Simulation summary

compound & space group & method & result \\
\hline
antifluorite Be₂C & - & r2SCAN's bands fitted to HSE06's (with spin-orbit coupling) & electronic band gap used (HSE06 hybrid functional, spin-orbit effects included) 1.91 eV \\
CoMn₃B₄ & #6 & DFT (r2SCAN) & mass per unit volume 6.79 g/cc; decomposition energy (negative if stable) 38 meV per atom; E_coh 5.28 eV atom⁻¹; N(E_F) 0.32 per eV per atom \\
Al₂Zr₄S & #122 & DFT (r2SCAN) & mass per unit volume 5.43 g/cc; decomposition energy (negative if stable) 167 meV per atom; E_coh 5.41 eV atom⁻¹; N(E_F) 0.63 per eV per atom \\
SnRb₂Te₅ & #140 & r2SCAN+rVV10 & magnetic moment per atom 0.00 μ_B/atom \\